Within r2SCAN, LaMg2H7 [P4_12_12, no. 92] (absolute temperature 300 K) is found to have a phononic part of the thermal conductivity for heat flow along the crystallographic a axis of 6.4 W/(m·K), a κL,b of 6.4 W/(m·K) and a lattice part of the thermal conductivity along c of 5.2 W/(m·K).

Within r2SCAN, RbNb2PS10 [Pc, no. 7] (absolute temperature 300 K) is found to have a 50% thermal conductivity accumulation frequency of 66 cm^-1 and a 90% thermal conductivity accumulation frequency of 240 cm^-1.

CuGaSnS4 [I-4, no. 82] was studied in r2SCAN, where its total (electronic + ionic) dielectric constant equals 9.9.

Measurements on CdS (hexagonal, P63mc) find a refractive index of 2.32 (single crystal, at 1150 nm, in the basal plane) and a refractive index of 2.525 (single crystal, at 589 nm, along c, 298 K). Within r2SCAN, CdS [P6_3mc, no. 186] is found to have a refractive index n⊥ for polarisation normal to c of 2.330 and a refractive index nc (E ∥ c) of 2.336.